Calculated properties

| Formula | Space group | System | Method | Result |
|---|---|---|---|---|
| monoclinic In5P2As2Sb | Cm, No. 8 | ε_[100] = -0.8%, uniaxial | DFT-HSE06 | calculated smallest direct gap 0.489 eV |
| trigonal NaGeO6I | P312, No. 149 | -1% equibiaxial strain in (0001) | DFT-HSE06 | calculated smallest direct gap 5.114 eV; energy relative to the unstrained cell 2.757 meV/atom; mean in-plane stress, positive in tension -3.531 GPa |
| NaCuInGaTe4 | I-4 | - | HISS+SOC | calculated smallest direct gap 1.498 eV; hole mass (harmonic mean over directions) 0.252 m_e |
| orthorhombic InAl2PAs2 | Imm2, No. 44 | under 0.5 GPa | GLLB-SC | calculated smallest direct gap 2.803 eV |